Calculated properties

At the r2SCAN+rVV10 level, the (1 0 0) surface plane of cubic Ac4As3 (space group #221) shows an E_surf of 0.7 J m⁻². According to r2SCAN, the (0 1 0) surface plane of triclinic Ta5Nb3O12 (space group #1) has an E_surf of 1.1 J m⁻². According to r2SCAN, the (011) surface of Ge2As2S7 (space group Fdd2) has an E_surf of 0.2 J m⁻². At the r2SCAN level, the (1 0 1) surface plane of tetragonal Ag2BiZn2AlTe2O12 (space group #142) (remark: may be polar) shows an E_surf of 1.0 J m⁻². According to r2SCAN+rVV10, the (0 1 1) surface plane of monoclinic Cs2BrCl5 (space group #11) has an E_surf of 0.2 J m⁻². At the r2SCAN level, the (10-14) surface plane of rhombohedral Mg3N2 (space group #167) shows an E_surf of 1.7 J m⁻². At the r2SCAN level, the (1 1 -1) surface plane of monoclinic Ca2WRe2O12 (space group #15) shows an E_surf of 0.3 J m⁻². At the r2SCAN level, the (0001) surface plane of rhombohedral Pt5Al2O4 (space group #166) shows an E_surf of 1.3 J m⁻².